Calculated properties

When orthorhombic MgAl2GeN4 (space group Pmn21) is calculated with r2SCAN, the calculated density is 3.89 g/cc, the E_compound − E_competing phases is 5 meV atom⁻¹ and the cohesive energy (E_coh) is 5.17 eV atom⁻¹. We ran r2SCAN on rhombohedral Nd3Th8 (space group R-3m) and found that its calculated density is 10.57 g/cc, its E_compound − E_competing phases is 27 meV atom⁻¹ and its DOS(E_F) is 1.32 per eV per atom.